{"compound": "Sn₃Ti₃CoSeS", "space_group": "P-6", "method": "GGA-PBEsol", "volume [Å³ per atom]": 18.1}
{"compound": "ZrCo₂", "space_group": "Fd-3m", "method": "PBEsol+SOC", "density of states within about 0.2 eV of the Fermi level [states/eV per atom]": 1.239}
{"compound": "MoCo₄Pt", "space_group": "F-43m", "method": "DFT-LDA", "remark": "without LO-TO splitting", "highest zone-center phonon [cm⁻¹]": 434}
{"compound": "Co6Ni2AgAl6", "space_group": "Fmmm", "method": "PBEsol+DMFT", "largest lasting moment of a d shell in the paramagnet [μB]": 0.541, "largest instantaneous moment of a d shell [μB]": 1.478, "mass enhancement of the quasiparticles": 1.965}
{"compound": "BaSrSnO₄", "space_group": "Cmc2₁", "method": "GAM", "volume [Å³ per atom]": 16.5}
{"compound": "Ag₅Pd₅Sn₂", "space_group": "Pmm2", "system": "Pmm2 order with 58% unlike pairs", "method": "MACE-MPA-0 (machine-learned potential)", "lowest optical phonon at the zone centre (negative if imaginary) [cm⁻¹]": 48.45}
{"compound": "CeRhNiSnSb", "space_group": "P4/nmm", "method": "r2SCAN meta-GGA", "remark": "doubtful: the cell isn't fully relaxed", "formation energy [eV per atom]": -0.77}
{"compound": "Cd₃ZnS₂Te₂", "space_group": "P3m1", "method": "PBE0", "calculated smallest direct gap [eV]": 1.692}
{"compound": "In₃Se₂S", "space_group": "P3m1", "method": "MACE-MPA-0+D3(BJ) (machine-learned potential)", "shear modulus (Hill average) [GPa]": 15.73, "Young's modulus (Hill average) [GPa]": 39.77, "elastic constant C11 [GPa]": 70.28, "elastic constant C12 [GPa]": 25.98, "elastic constant C13 [GPa]": 8.77, "elastic constant C33 [GPa]": 40.88}
{"compound": "MgHgS2", "space_group": "Cm", "method": "r2SCAN meta-GGA", "electron effective mass [electron masses]": 0.20}
{"compound": "SnClI", "space_group": "Pnma", "method": "GLLB-SC", "electron effective mass [electron masses]": 0.50}
{"compound": "Pd2Cu3In3", "space_group": "P-62m", "method": "rev-vdW-DF2", "density of states within about 0.2 eV of the Fermi level [states/eV per atom]": 0.234}